DFT results

When inward diffusion of S at the Al/Sc-terminated Al3Sc(111) surface (1.1 S atoms/nm², from its most stable site up to 2.15 Å deep to that 2.15 to 4.3 Å deep) is calculated with r²SCAN+rVV10 on rescaled rev-vdW-DF2 geometries (remark: not checked against measurements; metastable, as a structure with a displaced host atom lies over 1 eV lower; the saddle leads to a state with a displaced host atom; not the effective barrier, as the route passes a lower minimum that would trap the atom), the energy of the saddle point relative to the starting site, without zero-point energy is 1.30 eV.

When diffusion of subsurface S toward the W(100) surface (1.2 S atoms/nm², from the most stable site 2.15–4.3 Å below the surface to the most stable surface site) is calculated with RPBE on rescaled rev-vdW-DF2 geometries (remark: not checked against measurements; a host atom moved far off its site; the saddle leads to a state with a displaced host atom; not the effective barrier, as the route passes a lower minimum that would trap the atom), the energy of the saddle point relative to the starting site, without zero-point energy is 0.46 eV.

When O migration toward the Ni/Si-terminated (010) face of NiSi from just beneath it (b < a < c setting, least strongly bound atom of a 5.2 nm⁻² O adlayer (3/cell), the rest staying adsorbed, lowest-energy site 2.15–4.3 Å deep → lowest-energy site ≤ 2.15 Å deep) is calculated with r²SCAN+rVV10 on rescaled rev-vdW-DF2 geometries (remark: not checked against measurements; metastable, as a structure with a displaced host atom lies lower; a whole plane shifted sideways, so it may depend on the slab's size; the saddle leads to a state with a displaced host atom; not the effective barrier, as the route passes a lower minimum that would trap the atom), the energy of the saddle point relative to the starting site, without zero-point energy is 0.63 eV.

When outward diffusion of C at the Si-terminated tetragonal WSi2(112) surface (1.2 C atoms/nm², from its most stable site 2.15 to 4.3 Å deep to that up to 2.15 Å deep) is calculated with r²SCAN+rVV10 on rescaled rev-vdW-DF2 geometries (remark: not checked against measurements; a host atom moved far off its site; the saddle leads to a state with a displaced host atom; not the effective barrier, as the route passes a lower minimum that would trap the atom), the energy of the saddle point relative to the starting site, without zero-point energy is 0.35 eV.

We ran RPBE on rescaled rev-vdW-DF2 geometries on F out-diffusion at Al-terminated NiAl(100) (initial state: most stable site 2.15–4.3 Å deep, final state: most stable subsurface site down to 2.15 Å, moving atom: the most weakly adsorbed of 7 F per cell (10.6 nm⁻²), others remain adsorbed) (remark: not checked against measurements; run without spin, though it may be magnetic; not the effective barrier, as the route passes a lower minimum that would trap the atom) and found that its energy of the saddle point relative to the starting site, without zero-point energy is 0.32 eV.

When outward diffusion of P at the Al-terminated γ-TiAl(110) surface (indices of the four-atom cell, 1.5 P atoms/nm², from its most stable site up to 2.15 Å deep to that on the surface) is calculated with BEEF-vdW on rescaled rev-vdW-DF2 geometries (remark: not checked against measurements; the saddle leads to a state with a displaced host atom; not the effective barrier, as the route passes a lower minimum that would trap the atom), the energy of the saddle point relative to the starting site, without zero-point energy is 0.33 eV.

We ran RPBE on rescaled rev-vdW-DF2 geometries on outward O diffusion at the N-terminated (10-11) surface of ε-TaN (initial state: most stable site 2.15–4.3 Å deep, final state: most stable subsurface site down to 2.15 Å, moving atom: the most weakly adsorbed of 8 O per cell (9.5 nm⁻²), others remain adsorbed) (remark: not checked against measurements; the layer reconstructs the surface, and other reconstructions may be lower; a whole plane shifted sideways, so it may depend on the slab's size; metastable, as a structure with a displaced host atom lies lower; the saddle leads to a state with a displaced host atom; not the effective barrier, as the route passes a lower minimum that would trap the atom) and found that its energy of the saddle point relative to the starting site, without zero-point energy is 0.81 eV.

When diffusion of subsurface P toward the Ir(111) surface (1.7 P atoms/nm², from the most stable site 2.15–4.3 Å below the surface to the most stable surface site) is calculated with BEEF-vdW on rescaled rev-vdW-DF2 geometries (remark: not checked against measurements; a host atom moved far off its site; a lower minimum on the inner side makes the barrier from there higher; the saddle leads to a state with a displaced host atom; not the effective barrier, as the route passes a lower minimum that would trap the atom), the energy of the saddle point relative to the starting site, without zero-point energy is 0.54 eV.

When S out-diffusion at Si-terminated CoSi2(111) (2.0 S atoms/nm², from the lowest-energy site at a depth of 2.58–5.16 Å to the lowest-energy site within 2.58 Å below the surface) is calculated with r²SCAN+rVV10 on rescaled rev-vdW-DF2 geometries (remark: not checked against measurements; the thin clean slab is slightly more stable with its upper planes slid; metastable, as a structure with a displaced host atom lies over 1 eV lower; the saddle leads to a state with a displaced host atom; not the effective barrier, as the route passes a lower minimum that would trap the atom), the energy of the saddle point relative to the starting site, without zero-point energy is 0.19 eV.

We ran rev-vdW-DF2 on N diffusion into the Al-terminated RuAl(100) surface (9.8 N/nm² adlayer (7/cell), weakest-bound atom, subsurface ≤ 2.15 Å deep → 2.15–4.3 Å deep, most stable site of each range, rest on the surface) (remark: not checked against measurements; the saddle leads to a state with another adatom moved; not the effective barrier, as the route passes a lower minimum that would trap the atom) and found that its energy of the saddle point relative to the starting site, without zero-point energy is 1.80 eV.

When H migration at Ru(0001) (toward the bulk) (15.7 H/nm² adlayer (9/cell), weakest-bound atom, subsurface ≤ 2.15 Å deep → 2.15–4.3 Å deep, most stable site of each range, rest on the surface) is calculated with BEEF-vdW on rescaled rev-vdW-DF2 geometries (remark: not checked against measurements; not the effective barrier, as the route passes a lower minimum that would trap the atom), the energy of the saddle point relative to the starting site, without zero-point energy is 0.62 eV.

When outward diffusion of P at the Si-terminated ZrSi2(021) surface (axes c < a < b, 1.6 P atoms/nm², from its most stable site up to 2.58 Å deep to that on the surface) is calculated with rev-vdW-DF2 (remark: not checked against measurements; a whole plane shifted sideways, so it may depend on the slab's size; metastable, as a structure with a displaced host atom lies over 1 eV lower; the saddle leads to a state with a displaced host atom; not the effective barrier, as the route passes a lower minimum that would trap the atom), the energy of the saddle point relative to the starting site, without zero-point energy is 0.28 eV.

When N in-diffusion at Si/Ti-terminated Ti5Si3(0001) (10.4 N/nm² adlayer (5/cell), weakest-bound atom, subsurface ≤ 2.15 Å deep → 2.15–4.3 Å deep, most stable site of each range, rest on the surface) is calculated with r²SCAN+rVV10 on rescaled rev-vdW-DF2 geometries (remark: not checked against measurements; the slab may have a lower magnetic state; metastable, as a structure with one of the layer's atoms under the surface lies lower; a lower minimum on the outer side makes the barrier from there higher; not the effective barrier, as the route passes a lower minimum that would trap the atom), the energy of the saddle point relative to the starting site, without zero-point energy is 2.47 eV.

We ran BEEF-vdW on rescaled rev-vdW-DF2 geometries on inward diffusion of O at the Al-terminated θ-CuAl2(001) surface (the most weakly bound atom of an adsorbed layer of 5.5 O atoms/nm² (4 per cell), with the others left on the surface, from its most stable site up to 2.15 Å deep to that 2.15 to 5 Å deep) (remark: not checked against measurements; not the effective barrier, as the route passes a lower minimum that would trap the atom) and found that its energy of the saddle point relative to the starting site, without zero-point energy is 1.48 eV.

When Cl migration toward the Al/Rh-terminated (110) face of RhAl from just beneath it (1.3 Cl atoms/nm², from the most stable site 2.15–4.3 Å below the surface to the most stable surface site) is calculated with r²SCAN+rVV10 on rescaled rev-vdW-DF2 geometries (remark: not checked against measurements; the saddle leads to a state with a displaced host atom; not the effective barrier, as the route passes a lower minimum that would trap the atom), the energy of the saddle point relative to the starting site, without zero-point energy is 0.03 eV.

We ran rev-vdW-DF2 on Cl migration at Ti(0001) (toward the bulk) (1.9 Cl/nm², most stable site at depth ≤ 2.15 Å → most stable site at 2.15–4.3 Å depth) (remark: not checked against measurements; magnetic, but relaxed without spin; a whole plane shifted sideways, so it may depend on the slab's size; not the effective barrier, as the route passes a lower minimum that would trap the atom) and found that its energy of the saddle point relative to the starting site, without zero-point energy is 1.15 eV.